Computed values

Compound	Symmetry	System	Functional	Remark	Highest phonon wavenumber at q = 0 (without LO–TO splitting) [cm⁻¹]
Ni₂ZrSi₂	I4/mmm	-1.2% biaxial strain in the (001) plane	HSE06	without LO-TO splitting	491
AsNS₂F₆	C2/m	-	r²SCAN+D3(BJ)	without LO-TO splitting	1553
RhAgS₂	P3̄m1	-	r²SCAN+D3(BJ)-ATM	without LO-TO splitting	312
AgTl₄Br₃I₂	C2/m	on the lattice of Tl4InBr3I2	r2SCAN	without LO-TO splitting	106